Computed values

| compound | space group | case | theory | mean outward NN displacement Δr around the defect [Å] | displacement d_max of the most displaced host atom [Å] |
|---|---|---|---|---|---|
| YRhAl5 | P4/mmm | neutral Y-on-Al antisite (11-fold site), 56-atom cell | r2SCAN meta-GGA | 0.112 | 0.157 |
| In5As2Sb3 | C2/m, #12 | neutral Sb on the In site (site 1 of 3), 30-atom supercell | DFT (PBEsol) | 0.006 | 0.058 |
| AlGa3P3As | Pm, #6 | neutral Ga on the P site (next to 2 Al and 2 Ga), 32-atom supercell | r2SCAN meta-GGA | 0.081 | 0.214 |
| In2STe2 | Fdd2 | neutral In-on-Te antisite, 30-atom cell | DFT (PBEsol) | -0.157 | 0.727 |